Relaxed structures from a DFT study of Al on C's site next to Be on C's site in C (Fd-3m)

They can include metastable forms and reference structures, such as a clean host or a free molecule. Learned potentials proposed many of the starting structures, and made any amorphous part.

A periodic cell (AlBeC254, charge -1), relaxed in r2SCAN:
256
Lattice="-7.1201 7.1201 7.1201 7.1201 -7.1201 7.1201 7.1201 7.1201 -7.1201" pbc="T T T"
C 5.335 7.115 -5.336
C 7.889 6.165 -4.386
C 6.201 8.014 -4.408
C 5.328 5.333 -3.553
C 8.871 5.345 -3.565
C 7.078 7.099 -3.523
C 5.319 8.897 -3.538
C 9.788 2.674 -2.673
C 4.445 4.448 -2.668
C 8.008 4.443 -2.663
C 4.435 8.01 -2.656
C 6.202 6.23 -2.64
C 7.122 1.779 -1.78
C 5.343 3.56 -1.78
C 8.896 3.558 -1.778
C 3.558 5.343 -1.778
C 7.114 5.338 -1.773
C 5.323 7.118 -1.762
C 3.552 8.896 -1.776
C 9.789 0.891 -0.89
C 0.921 2.688 -0.908
C 4.46 2.673 -0.894
C 8.012 2.669 -0.889
C 2.677 4.458 -0.89
C 6.232 4.451 -0.887
C 4.443 6.234 -0.88
C 2.665 8.01 -0.886
C 6.227 8.011 -0.884
C 4.449 9.787 -0.888
C 2.669 11.54 -0.918
C 7.121 0.002 0.001
C 10.677 -0.001 0
C 1.901 1.812 -0.032
C 5.345 1.781 -0.001
C 8.899 1.78 0
C 12.447 1.774 0.005
C 0.005 3.572 0.005
C 3.582 3.581 0.002
C 7.122 3.56 0.001
C 1.781 5.343 0
C 5.344 5.347 0.004
C 0 7.12 0
C 3.555 7.121 0.005
C 1.778 8.898 0.001
C 3.562 10.673 -0.006
C 1.801 12.422 -0.042
Be 0.409 1.37 0.41
C 6.23 -0.889 0.889
C 9.787 -0.889 0.893
C 4.458 0.892 0.888
C 8.01 0.89 0.89
C 11.565 0.885 0.895
C -0.908 2.688 0.921
C 2.711 2.699 0.886
C 6.236 2.673 0.889
C 9.789 2.67 0.889
C 0.895 4.454 0.895
C 4.464 4.464 0.89
C 8.012 4.451 0.888
C 2.669 6.233 0.893
C 6.234 6.235 0.89
C 0.89 8.01 0.89
C 4.448 8.012 0.892
C 2.669 9.789 0.889
C 0.888 11.562 0.888
Al 1.54 0.24 1.54
C 7.118 -1.779 1.78
C 5.338 0.003 1.777
C 8.898 0 1.78
C 3.597 1.822 1.801
C 7.121 1.779 1.778
C 10.677 1.779 1.781
C 1.784 3.565 1.785
C 5.358 3.577 1.782
C 8.9 3.56 1.778
C 0 5.343 1.781
C 3.563 5.345 1.781
C 7.125 5.345 1.779
C 1.78 7.121 1.78
C 5.34 7.122 1.78
C 0 8.898 1.778
C 3.558 8.902 1.78
C 1.776 10.681 1.777
C -0.042 12.422 1.801
C -0.033 1.812 1.901
C 2.658 -2.655 2.658
C 6.226 -2.667 2.668
C 9.787 -2.67 2.669
C 4.435 -0.878 2.658
C 8.008 -0.889 2.669
C 11.564 -0.894 2.673
C 6.23 0.891 2.669
C 9.787 0.887 2.669
C 2.734 1.01 2.735
C 0.886 2.699 2.712
C 4.48 2.698 2.67
C 8.01 2.666 2.665
C 11.562 2.67 2.677
C 9.789 4.45 2.667
C -0.89 4.458 2.677
C 2.673 4.456 2.673
C 6.24 4.457 2.666
C 0.892 6.233 2.669
C 4.45 6.233 2.669
C -0.886 8.01 2.665
C 2.668 8.012 2.669
C 0.889 9.789 2.669
C -0.918 11.54 2.67
C 3.553 -3.551 3.553
C 7.119 -3.558 3.558
C 5.33 -1.773 3.553
C 8.898 -1.777 3.557
C 3.554 0.029 3.555
C 7.118 0 3.558
C 10.675 -0.001 3.563
C 1.801 1.822 3.598
C 5.347 1.785 3.562
C 8.899 1.774 3.555
C 0.002 3.581 3.583
C 3.566 3.572 3.567
C 7.124 3.555 3.553
C 10.677 3.558 3.558
C -1.778 5.343 3.558
C 1.781 5.345 3.563
C 5.342 5.342 3.557
C 8.901 5.337 3.555
C 0.005 7.121 3.555
C 3.557 7.122 3.557
C -1.776 8.896 3.553
C 1.779 8.902 3.558
C 5.337 8.901 3.558
C -0.006 10.672 3.562
C 6.229 -4.449 4.448
C 4.444 -2.664 4.444
C 8.011 -2.664 4.444
C 2.658 -0.878 4.435
C 6.226 -0.888 4.447
C 8.008 0.888 4.449
C 6.233 2.668 4.449
C 9.786 2.66 4.443
C -2.668 4.448 4.445
C 8.01 4.435 4.436
C -0.88 6.234 4.443
C 6.23 6.223 4.442
C -2.656 8.01 4.436
C 0.892 8.012 4.449
C 4.444 8.009 4.444
C -0.889 9.787 4.449
C 9.787 -0.889 4.45
C 0.888 0.892 4.458
C 4.457 0.891 4.457
C -0.894 2.673 4.46
C 2.669 2.698 4.48
C 0.89 4.464 4.464
C 4.452 4.455 4.452
C 2.669 6.233 4.45
C 5.338 -3.559 5.339
C 8.909 -3.546 5.326
C 3.553 -1.773 5.331
C 7.119 -1.778 5.337
C 1.776 0.003 5.339
C 5.342 0.004 5.342
C 8.897 0 5.34
C -0.002 1.781 5.346
C 3.562 1.785 5.348
C 7.12 1.778 5.34
C 8.902 3.542 5.323
C -1.781 3.56 5.343
C 5.339 3.557 5.34
C -3.554 5.333 5.328
C 0.004 5.347 5.345
C 3.557 5.342 5.342
C 7.122 5.317 5.319
C -5.336 7.115 5.335
C -1.762 7.118 5.323
C 1.78 7.122 5.34
C 5.326 7.111 5.326
C -3.538 8.897 5.319
C 3.558 8.901 5.337
C 1.782 3.577 5.358
C 4.448 -4.449 6.229
C 2.668 -2.667 6.226
C 6.229 -2.669 6.229
C 0.889 -0.889 6.231
C 4.447 -0.888 6.226
C 8.009 -0.889 6.23
C 2.669 0.891 6.231
C 6.231 0.888 6.231
C 0.889 2.673 6.236
C 4.449 2.668 6.233
C 8.009 2.664 6.227
C 6.226 4.44 6.227
C -0.887 4.451 6.232
C 2.666 4.457 6.24
C -2.64 6.23 6.202
C 0.89 6.235 6.234
C 4.442 6.223 6.23
C 8.006 6.188 6.201
C -4.409 8.014 6.201
C -0.884 8.011 6.227
C 6.212 7.979 6.212
C 3.558 -3.558 7.119
C 1.779 -1.779 7.118
C 5.337 -1.778 7.119
C 0 0.002 7.122
C 3.558 0 7.118
C -1.78 1.779 7.122
C 1.778 1.779 7.122
C 5.34 1.778 7.121
C 0 3.56 7.122
C 3.552 3.555 7.124
C 7.119 3.554 7.119
C -1.773 5.338 7.114
C 1.779 5.345 7.126
C 5.319 5.317 7.123
C 7.087 6.999 7.088
C -3.523 7.099 7.078
C -4.386 6.165 7.89
C 4.444 -2.664 8.011
C 2.668 -0.889 8.008
C 6.23 -0.889 8.009
C 0.89 0.89 8.01
C 4.448 0.888 8.008
C -0.889 2.669 8.012
C 2.665 2.666 8.01
C 6.227 2.664 8.009
C -2.663 4.443 8.009
C 4.435 4.435 8.01
C 0.888 4.451 8.012
C 6.201 6.188 8.006
C 5.326 -3.546 8.909
C 3.557 -1.777 8.898
C 1.78 0 8.899
C 5.34 0 8.898
C 0 1.78 8.9
C 3.555 1.774 8.899
C 5.323 3.542 8.902
C -1.778 3.557 8.896
C 1.777 3.56 8.9
C -3.566 5.345 8.871
C 3.555 5.337 8.901
C 0.892 -0.889 9.787
C 4.45 -0.889 9.787
C -0.89 0.891 9.789
C 2.669 0.887 9.787
C -2.673 2.674 9.788
C 0.889 2.67 9.789
C 4.443 2.66 9.786
C 0 -0.001 10.677
C 3.563 -0.001 10.675
C 1.781 1.78 10.677
C 3.558 3.558 10.677
C 2.673 -0.894 11.564
C 0.895 0.885 11.566
C 2.677 2.67 11.562
C 0.005 1.775 12.448

A periodic cell (AlBeC254, charge -1), relaxed in HSE06:
256
Lattice="-7.0907 7.0907 7.0907 7.0907 -7.0907 7.0907 7.0907 7.0907 -7.0907" pbc="T T T"
C 7.083 5.323 -5.32
C 5.314 7.085 -5.311
C 6.203 4.432 -4.431
C 4.43 6.2 -4.427
C 7.946 6.232 -4.432
C 6.193 7.983 -4.428
C 4.428 9.75 -4.429
C 3.546 3.545 -3.545
C 7.091 3.548 -3.542
C 5.316 5.317 -3.543
C 3.544 7.09 -3.543
C 7.072 7.107 -3.547
C 5.312 8.868 -3.545
C 6.203 2.66 -2.658
C 4.431 4.431 -2.659
C 7.969 4.434 -2.657
C 2.659 6.204 -2.658
C 6.198 6.207 -2.658
C 4.429 7.978 -2.658
C 2.66 9.75 -2.657
C 9.682 2.592 -2.537
C 7.083 1.77 -1.768
C 1.775 3.543 -1.773
C 5.316 3.547 -1.774
C 3.545 5.317 -1.773
C 7.084 5.319 -1.771
C 1.774 7.093 -1.772
C 5.315 7.09 -1.773
C 3.545 8.864 -1.771
C 1.773 10.636 -1.771
C 10.615 1.734 -1.73
C 8.824 3.525 -1.73
C 11.524 2.617 -0.857
C 0.893 2.652 -0.887
C 4.43 2.663 -0.89
C 7.946 2.658 -0.859
C 2.659 4.432 -0.886
C 6.198 4.432 -0.883
C 9.707 4.434 -0.857
C 0.887 6.205 -0.885
C 4.429 6.202 -0.888
C 7.966 6.207 -0.883
C 2.66 7.979 -0.883
C 6.202 7.977 -0.89
C 0.888 9.751 -0.883
C 12.406 1.749 0.021
C 1.775 1.774 -0.002
C 5.314 1.779 -0.005
C 8.856 1.765 0.011
C 0.013 3.535 0.014
C 3.544 3.547 -0.001
C 7.072 3.543 0.017
C 10.63 3.54 0.004
C 1.774 5.318 0.002
C 5.315 5.317 0
C 8.84 5.315 0.021
C 0.001 7.092 0.001
C 3.548 7.087 -0.003
C 7.086 7.09 0
C 1.779 8.87 0.009
C 0 14.177 0
C 0.884 0.89 0.884
C 4.43 0.9 0.872
C 7.974 0.884 0.891
C 11.521 0.871 0.901
C -0.887 2.652 0.894
C 2.659 2.661 0.886
C 6.193 2.662 0.893
C 9.745 2.655 0.892
C 0.892 4.43 0.892
C 4.429 4.433 0.888
C 7.962 4.431 0.901
C -0.886 6.205 0.887
C 2.66 6.208 0.889
C 6.202 6.2 0.887
C 0.891 7.982 0.892
C 4.432 7.969 0.879
C -0.883 9.751 0.889
C 2.67 9.761 0.901
C 0.878 11.523 0.879
C 3.525 -1.731 1.734
C 5.315 0.021 1.75
C 1.765 0.01 1.766
C 8.866 -0.002 1.774
C -0.003 1.774 1.776
C 3.544 1.777 1.77
C 7.088 1.775 1.774
C 10.634 1.769 1.777
C -1.774 3.543 1.775
C 1.775 3.547 1.776
C 5.312 3.545 1.777
C 8.86 3.544 1.777
C 0.002 5.318 1.774
C 3.545 5.319 1.774
C 7.085 5.314 1.78
C -1.772 7.093 1.774
C 1.779 7.099 1.779
C 5.322 7.083 1.771
C 0.008 8.87 1.779
C 3.572 8.867 1.777
C -1.772 10.636 1.774
C 1.776 10.663 1.777
C 2.592 -2.537 2.592
C 4.433 -0.858 2.617
C 7.984 -0.887 2.652
C 2.655 0.891 2.655
C 6.203 0.893 2.652
C 9.75 0.885 2.662
C 0.885 2.661 2.66
C 4.428 2.661 2.66
C 7.976 2.659 2.662
C -0.887 4.432 2.659
C 2.66 4.433 2.66
C 6.2 4.431 2.664
C 9.75 4.428 2.661
C -2.659 6.204 2.659
C 0.888 6.208 2.661
C 4.432 6.203 2.66
C 7.983 6.194 2.662
C 6.232 7.946 2.659
C -0.883 7.979 2.661
C 2.67 7.991 2.671
C -2.658 9.75 2.66
C 0.9 9.761 2.671
C 5.352 -1.739 3.424
C 8.865 -1.774 3.544
C 1.733 -1.731 3.525
C 3.54 0.003 3.54
C 7.104 0.014 3.536
C 1.769 1.777 3.544
C 5.317 1.775 3.544
C 8.866 1.775 3.547
C -3.546 3.545 3.547
C -0.001 3.547 3.545
C 3.545 3.546 3.545
C 7.089 3.544 3.548
C -1.774 5.317 3.545
C 1.773 5.319 3.545
C 5.316 5.316 3.547
C 8.867 5.312 3.546
C -3.544 7.09 3.545
C -0.003 7.087 3.549
C 3.548 7.092 3.548
C 7.107 7.072 3.544
C -1.772 8.864 3.545
C 1.776 8.867 3.573
Al 3.785 -3.305 3.786
C 7.98 -2.665 4.426
C 2.616 -0.858 4.434
C 6.222 -0.869 4.401
C 0.871 0.9 4.431
C 4.425 0.89 4.426
C 7.982 0.892 4.431
C -0.891 2.663 4.431
C 2.659 2.661 4.429
C 6.204 2.659 4.433
C -2.66 4.431 4.431
C 0.887 4.433 4.429
C 4.431 4.431 4.432
C 7.978 4.429 4.433
C -4.428 6.2 4.431
C -0.889 6.202 4.43
C 2.659 6.203 4.433
C 6.207 6.198 4.432
C -2.658 7.978 4.429
C 0.878 7.969 4.433
C 4.433 7.97 4.434
C -4.43 9.75 4.429
Be 4.911 -2.179 4.912
C 7.101 -1.779 5.312
C 1.749 0.021 5.316
C 5.312 0.011 5.312
C -0.006 1.779 5.314
C 3.543 1.775 5.317
C 7.092 1.774 5.319
C -1.774 3.547 5.316
C 1.777 3.545 5.312
C 5.317 3.545 5.317
C -3.544 5.317 5.316
C -0.001 5.317 5.315
C 3.547 5.316 5.317
C 7.09 5.315 5.317
C -5.311 7.085 5.314
C -1.774 7.09 5.315
C 1.77 7.083 5.323
C 5.319 7.084 5.319
C -3.545 8.868 5.312
C 5.352 -3.667 5.353
C 3.423 -1.738 5.353
C 6.222 -2.691 6.222
C 4.4 -0.869 6.222
C 2.652 0.893 6.204
C 6.205 0.887 6.205
C -2.659 2.66 6.204
C 0.892 2.662 6.194
C 4.432 2.659 6.204
C -4.431 4.432 6.204
C -0.884 4.432 6.199
C 2.663 4.431 6.2
C 6.202 4.429 6.203
C -2.659 6.207 6.199
C 0.886 6.2 6.202
C 4.432 6.198 6.208
C 7.977 6.202 6.201
C 2.658 7.946 6.232
C -4.429 7.983 6.194
C -0.891 7.977 6.202
C 6.207 7.967 6.208
C 5.312 -1.779 7.102
C 3.535 0.014 7.105
C -1.768 1.77 7.083
C 1.773 1.775 7.089
C 5.318 1.774 7.093
C -3.543 3.548 7.092
C 0.016 3.543 7.072
C 3.547 3.544 7.09
C 7.087 3.548 7.088
C -5.321 5.323 7.083
C -1.772 5.319 7.085
C 1.779 5.314 7.086
C 5.317 5.315 7.091
C -3.548 7.107 7.072
C 0 7.09 7.087
C 3.543 7.072 7.107
C -0.859 2.658 7.947
C -4.433 6.232 7.947
C 4.426 -2.665 7.981
C 2.652 -0.887 7.985
C 0.89 0.884 7.975
C 4.43 0.892 7.983
C 2.661 2.659 7.977
C -2.657 4.434 7.97
C 0.9 4.431 7.962
C 4.432 4.429 7.978
C -0.884 6.207 7.967
C 2.662 6.194 7.984
C 6.2 6.202 7.978
C -1.731 3.525 8.825
C 0.021 5.315 8.841
C 3.543 -1.774 8.866
C 1.773 -0.002 8.866
C 0.01 1.765 8.857
C 3.546 1.775 8.866
C 1.777 3.544 8.86
C 3.545 5.312 8.868
C -2.538 2.592 9.683
C 0.891 2.655 9.746
C -0.858 4.434 9.708
C 2.661 0.885 9.75
C 2.661 4.428 9.75
C -1.731 1.734 10.616
C 1.777 1.769 10.635
C 0.003 3.54 10.631
C 0.9 0.871 11.522
C -0.858 2.617 11.525
C 0.021 1.749 12.407

A periodic cell (AlBeC254, charge +1, net moment 2 μB), relaxed in DD-r2SCAN (17.3% exact exchange):
256
Lattice="-7.0916 7.0916 7.0916 7.0916 -7.0916 7.0916 7.0916 7.0916 -7.0916" pbc="T T T"
C 7.876 6.126 -4.353
C 6.173 7.983 -4.395
C 5.31 5.314 -3.541
C 8.852 5.322 -3.549
C 7.064 7.09 -3.518
C 5.296 8.865 -3.522
C 9.748 2.661 -2.661
C 4.428 4.43 -2.657
C 7.972 4.422 -2.649
C 6.184 6.197 -2.635
C 4.418 7.978 -2.646
C 7.093 1.772 -1.773
C 5.322 3.547 -1.774
C 8.863 3.543 -1.77
C 3.546 5.323 -1.772
C 7.088 5.317 -1.766
C 5.308 7.093 -1.76
C 3.538 8.862 -1.767
C 6.209 0.887 -0.888
C 9.748 0.887 -0.886
C 0.916 2.685 -0.912
C 4.441 2.663 -0.89
C 7.978 2.658 -0.885
C 11.518 2.662 -0.889
C 2.666 4.441 -0.886
C 6.205 4.432 -0.882
C 4.428 6.207 -0.88
C 7.976 6.205 -0.883
C 2.654 7.977 -0.883
C 6.202 7.978 -0.881
C 4.431 9.747 -0.885
C 2.666 11.5 -0.905
C 7.093 0.001 0.001
C 1.887 1.808 -0.034
C 5.325 1.776 -0.003
C 8.863 1.773 0.001
C 12.388 1.769 0.005
C 7.093 3.546 0.001
C 10.634 3.548 0.001
C 0.003 3.567 0.005
C 3.568 3.567 0
C 1.774 5.323 0
C 5.323 5.325 0.003
C -0.001 7.092 0.001
C 3.542 7.093 0.004
C 1.77 8.862 0.001
C 5.317 8.864 0.003
C 3.546 10.631 -0.002
C 1.773 12.383 -0.026
Be 0.308 1.464 0.309
C 6.207 -0.886 0.886
C 9.747 -0.887 0.889
C 4.444 0.889 0.884
C 7.978 0.886 0.887
C 11.515 0.881 0.892
C -0.914 2.685 0.918
C 2.695 2.69 0.882
C 6.209 2.661 0.886
C 9.748 2.659 0.886
C 0.89 4.44 0.892
C 4.444 4.445 0.887
C 7.978 4.433 0.886
C 2.659 6.208 0.889
C 6.207 6.209 0.888
C 0.885 7.977 0.887
C 4.43 7.978 0.888
C 2.658 9.748 0.886
C 0.883 11.511 0.884
Al 1.418 0.354 1.42
C 7.09 -1.772 1.773
C 5.32 0.002 1.771
C 8.862 0 1.773
C 12.402 -0.005 1.778
C 3.572 1.799 1.775
C 7.093 1.772 1.772
C 10.631 1.773 1.776
C 8.863 3.545 1.772
C 1.776 3.553 1.778
C 5.33 3.555 1.772
C -0.002 5.323 1.776
C 3.548 5.323 1.774
C 7.094 5.321 1.772
C 1.771 7.093 1.773
C 5.318 7.093 1.773
C -0.001 8.862 1.772
C 3.544 8.864 1.773
C 1.77 10.634 1.771
C -0.028 12.383 1.775
C -0.036 1.808 1.889
C 6.202 -2.657 2.658
C 9.748 -2.66 2.659
C 4.427 -0.878 2.651
C 7.976 -0.885 2.658
C 11.517 -0.89 2.663
C 6.207 0.887 2.659
C 9.747 0.884 2.66
C 2.737 0.987 2.739
C 0.88 2.69 2.697
C 4.455 2.679 2.667
C 7.978 2.656 2.656
C 11.514 2.66 2.667
C -0.888 4.441 2.667
C 2.661 4.438 2.663
C 6.21 4.435 2.658
C 9.749 4.432 2.658
C 0.887 6.208 2.66
C 4.431 6.207 2.659
C -0.884 7.977 2.656
C 2.657 7.978 2.658
C 0.884 9.748 2.659
C 4.429 9.753 2.658
C -0.907 11.5 2.667
C 2.65 11.528 2.651
C 3.541 -3.541 3.542
C 7.091 -3.544 3.544
C 5.313 -1.769 3.542
C 8.863 -1.77 3.543
C 3.541 0.012 3.543
C 7.09 0 3.545
C 10.632 0 3.549
C 5.324 1.775 3.548
C 8.862 1.769 3.544
C 7.093 3.54 3.539
C 10.632 3.546 3.547
C -1.774 5.323 3.547
C 1.772 5.323 3.549
C 5.318 5.318 3.542
C 8.864 5.315 3.542
C 0.002 7.093 3.544
C 3.541 7.092 3.543
C 7.09 7.089 3.541
C -1.768 8.862 3.539
C 1.772 8.864 3.545
C 5.315 8.864 3.544
C -0.003 10.631 3.548
C 1.773 1.799 3.574
C -0.002 3.567 3.569
C 3.549 3.553 3.55
C 6.201 -4.429 4.428
C 4.427 -2.656 4.429
C 7.978 -2.652 4.425
C 2.65 -0.878 4.428
C 6.202 -0.885 4.431
C 9.748 -0.886 4.433
C 0.883 0.889 4.445
C 4.441 0.891 4.443
C 7.976 0.885 4.432
C -0.892 2.663 4.443
C 6.208 2.658 4.433
C 9.748 2.653 4.43
C -2.659 4.43 4.43
C 0.885 4.445 4.446
C 4.433 4.435 4.435
C 7.977 4.419 4.42
C -0.881 6.207 4.43
C 2.657 6.207 4.433
C 6.203 6.197 4.424
C -2.648 7.978 4.42
C 0.887 7.978 4.432
C 4.424 7.977 4.425
C -0.886 9.747 4.433
C 2.666 2.679 4.456
C 5.316 -3.545 5.318
C 8.877 -3.529 5.302
C 3.541 -1.769 5.314
C 7.091 -1.77 5.317
C 1.77 0.002 5.322
C 5.32 0 5.321
C 8.862 0 5.32
C -0.004 1.776 5.327
C 3.546 1.775 5.326
C 7.091 1.77 5.319
C -1.775 3.547 5.324
C 5.316 3.541 5.318
C 8.862 3.533 5.309
C 1.77 3.555 5.331
C -3.543 5.314 5.312
C 0.001 5.325 5.325
C 3.54 5.318 5.319
C 7.09 5.295 5.297
C -1.762 7.093 5.309
C 1.772 7.093 5.32
C 5.3 7.078 5.302
C -3.524 8.865 5.297
C 3.542 8.864 5.317
C 2.656 -2.657 6.204
C 6.201 -2.655 6.203
C 4.429 -0.885 6.204
C 7.976 -0.885 6.205
C 2.658 0.887 6.208
C 6.205 0.885 6.207
C 0.885 2.661 6.211
C 4.431 2.658 6.21
C 7.976 2.654 6.204
C -0.884 4.432 6.207
C 2.656 4.435 6.212
C 6.2 4.422 6.202
C -2.637 6.197 6.186
C 0.886 6.209 6.209
C 4.422 6.197 6.205
C 7.972 6.168 6.175
C 6.178 7.947 6.18
C -4.396 7.983 6.175
C 1.772 -1.772 7.092
C 5.315 -1.77 7.092
C -0.001 0.001 7.094
C 3.544 0 7.092
C 1.77 1.772 7.094
C 5.317 1.77 7.093
C -0.001 3.546 7.095
C 3.538 3.54 7.094
C 7.087 3.538 7.089
C -1.767 5.317 7.09
C 1.77 5.321 7.095
C 5.296 5.295 7.092
C 7.056 6.976 7.057
C -3.52 7.09 7.066
C 3.54 7.089 7.092
C -4.355 6.126 7.878
C 4.424 -2.652 7.98
C 2.657 -0.885 7.978
C 6.204 -0.885 7.978
C 0.885 0.886 7.979
C 4.43 0.885 7.978
C -0.886 2.658 7.979
C 2.654 2.656 7.979
C 6.202 2.654 7.978
C -2.651 4.422 7.973
C 0.885 4.433 7.98
C 4.418 4.419 7.978
C 6.173 6.168 7.973
C 5.3 -3.529 8.878
C 3.541 -1.77 8.864
C 1.771 0 8.864
C 5.318 0 8.864
C -0.001 1.772 8.865
C 3.542 1.769 8.864
C -1.772 3.543 8.864
C 1.77 3.545 8.865
C 5.308 3.533 8.863
C -3.55 5.322 8.853
C 3.54 5.315 8.865
C 0.887 -0.887 9.749
C 4.431 -0.886 9.75
C -0.888 0.887 9.75
C 2.659 0.884 9.749
C 0.885 2.659 9.75
C 4.428 2.653 9.749
C 3.548 0 10.633
C 1.774 1.773 10.633
C 3.546 3.546 10.633
C 2.661 -0.89 11.518
C 0.89 0.881 11.516
C 2.666 2.66 11.515
C 1.776 -0.005 12.404
C 0.003 1.769 12.39
